First-principles data

When BeGeAsP [Cc] is calculated with the Bethe-Salpeter equation for an X-ray absorption spectrum (on r²SCAN's bands), the BSE absorption cross-section at the first P K-edge peak is 0.30 Mb.